DFT results

| Compound | Space group | System | Method | Result |
|---|---|---|---|---|
| hexagonal TiAgZn | P-6m2, No. 187 | on the lattice of HfAgZn | r2SCAN | mean distance to the nearest neighbour 2.722 Å; mean distance from the Ti site to its 14 nearest neighbours 2.990 Å |
| tetragonal YRh2Sn | I4/mmm, No. 139 | +1.5% shear strain between [110] and [001] | r2SCAN | mean distance to the nearest neighbour 2.852 Å; shortest distance from Sn to its first shell of neighbours 2.850 Å; longest distance from Sn to its first shell of neighbours 3.563 Å |
| tetragonal BeCdSe2 | P-4m2, No. 115 | +1% biaxial strain in the (001) plane, other dimensions held | r2SCAN | mean distance to the nearest neighbour 2.391 Å; shortest distance from Cd to its first shell of neighbours 2.639 Å; longest distance from Cd to its first shell of neighbours 2.639 Å |
| tetragonal Pd5SiP | P4/mmm, No. 123 | on the lattice of Ni5SiP | r2SCAN | mean distance to the nearest neighbour 2.279 Å; mean distance from the Pd site to its first shell of neighbours 2.459 Å |
| tetragonal Rb2KTeH | P4/mmm, No. 123 | +3% uniaxial strain along [100], other dimensions held | r2SCAN | mean distance to the nearest neighbour 2.999 Å; shortest distance from H to its first shell of neighbours 2.726 Å; longest distance from H to its first shell of neighbours 2.866 Å |
| Rb2NiF6 | Fm-3m | on the lattice of Cs2NiF6 | r2SCAN | mean distance to the nearest neighbour 2.097 Å; mean distance from the Rb site to its 12 nearest neighbours 3.167 Å |
| tetragonal HfZrPb | P4/nmm, No. 129 | on the lattice of HfZrSn | r2SCAN | mean distance to the nearest neighbour 2.946 Å; mean distance from the Pb site to its 9 nearest neighbours 3.002 Å |
| trigonal NaLiBe2P2 | P-3m1, No. 164 | on the lattice of NaLiBe2As2 | PBEsol | mean distance to the nearest neighbour 2.441 Å; mean distance from the P site to its 3 nearest neighbours 2.184 Å |
| In2TaNbO8 | P2 | +1.5% biaxial strain in the (010) plane, other dimensions held | r2SCAN | mean distance to the nearest neighbour 1.973 Å; shortest distance from Ta to its first shell of neighbours 1.907 Å; longest distance from Ta to its first shell of neighbours 2.139 Å |
| HfZrSi2 | Amm2 | on the lattice of HfZrGa2 | r2SCAN | mean distance to the nearest neighbour 2.644 Å; mean distance from the Si site to its 9 nearest neighbours 2.779 Å |
| HfSH2 | I4mm | on the lattice of HfSeH2 | r2SCAN | mean distance to the nearest neighbour 2.128 Å; mean distance from the S site to its 13 nearest neighbours 2.781 Å |
| Ca4PbO5 | I4 | on the lattice of Sr4PbO5 | HSE06 | mean distance to the nearest neighbour 2.378 Å; mean distance from the Ca site to its 6 nearest neighbours 2.569 Å |
| magnesite (MgCO3) | R-3c | +1.5% biaxial strain in the (0001) plane, other dimensions held | PBEsol | mean distance to the nearest neighbour 1.462 Å; shortest distance from O to its first shell of neighbours 1.296 Å; longest distance from O to its first shell of neighbours 1.296 Å |
| orthorhombic ordered BaSe0.25Te0.75 | Cmmm, No. 65 | +1.6% biaxial strain in the (001) plane, other dimensions held | r2SCAN | mean distance to the nearest neighbour 3.483 Å; shortest distance from Te to its first shell of neighbours 3.510 Å; longest distance from Te to its first shell of neighbours 3.602 Å |
| B19 VPt | Pmma | +4.5% uniaxial strain along [001], other dimensions held | r2SCAN | mean distance to the nearest neighbour 2.677 Å; shortest distance from Pt to its first shell of neighbours 2.677 Å; longest distance from Pt to its first shell of neighbours 2.898 Å |
| In4GaAsBi4 | Imm2 | on the lattice of In4GaAsSb4 | r2SCAN | mean distance to the nearest neighbour 2.735 Å; mean distance from the Bi site to its 4 nearest neighbours 2.796 Å |
| monoclinic ordered Cs0.2K0.8H | C2/m, No. 12 | -1.5% biaxial strain in the (001) plane, other dimensions held | r2SCAN | mean distance to the nearest neighbour 2.778 Å; shortest distance from Cs to its first shell of neighbours 3.038 Å; longest distance from Cs to its first shell of neighbours 3.042 Å |
| rhombohedral ordered In0.8Ga0.2N | R-3m, No. 166 | on the lattice of Sc4GaN5 | r2SCAN | mean distance to the nearest neighbour 2.209 Å; mean distance from the In site to its 6 nearest neighbours 2.246 Å |
| Ni6GeSi2 | P-6 | on the lattice of Pd6GeSi2 | r2SCAN | mean distance to the nearest neighbour 2.417 Å; mean distance from the Ni site to its first shell of neighbours 2.683 Å |
| SrAs2O6 | P-31m | on the lattice of HgAs2O6 | PBEsol | mean distance to the nearest neighbour 1.904 Å; mean distance from the Sr site to its 6 nearest neighbours 2.403 Å |
| cubic RhMn | Pm-3m, No. 221 | on the lattice of RhGa | r2SCAN | mean distance to the nearest neighbour 2.601 Å; mean distance from the Mn site to its 8 nearest neighbours 2.601 Å |
| trigonal In2GaAs2Sb | P-3m1, No. 164 | +3.38% shear strain between [0001] and [1-100] | r2SCAN | mean distance to the nearest neighbour 2.764 Å; shortest distance from Sb to its first shell of neighbours 3.010 Å; longest distance from Sb to its first shell of neighbours 3.113 Å |
| SrCuO2 | Cmcm | -3% biaxial strain in the (010) plane, other dimensions held | r2SCAN | mean distance to the nearest neighbour 2.031 Å; shortest distance from O to its first shell of neighbours 1.885 Å; longest distance from O to its first shell of neighbours 1.909 Å |
| tetragonal LuTeCl | P4/nmm, No. 129 | on the lattice of CeTeCl | PBEsol | mean distance to the nearest neighbour 3.026 Å; mean distance from the Lu site to its 9 nearest neighbours 3.122 Å |